First-principles data

Calculations on a Sb substitutional on S (next to 3 Hf) in HfZrS4 (P-3m1) (on 1 of 16 sublattice sites) with AM05 (remark: doubtful: it includes the strain energy of another functional's geometry) yield a substitution energy of 2.90 eV.